Computed values

| compound | system | theory | remark | energy change of the surface reaction, each species adsorbed on its own [eV] |
|---|---|---|---|---|
| the reaction H2* → 2 H* on Rh(211) precovered with 7.5 O per nm² | 1.07 nm² cell | optB88-vdW//rev-vdW-DF2 | not checked against measurements | -0.27 |